DFT results

HSE06 ΔSCF on r2SCAN+rVV10 geometries gives a surface Ge atom (bonded to 3 Ge, and to Ti of the adsorbate; 0.3 Å below the adsorbate-free surface's top heavy atom) beside the adsorbed product of the step Ti(NMe2)4 → Ti(NMe2)3* + NMe2* on clean (100) surface of germanium with p(2×2) ordering of buckled dimers (θ = 0.78 nm⁻²) (remark: its lab check passed, but had no case like this; a 3p hole stands in for the 3d one; the product may have lower forms) a Ge 3d5/2 binding energy (referenced to the vacuum level of the adsorbate-free surface, calibrated to one measured line) of 33.55 eV and a germanium 3d5/2 core-electron binding energy shift (ΔCEBE) from the same level in the substrate of -0.27 eV.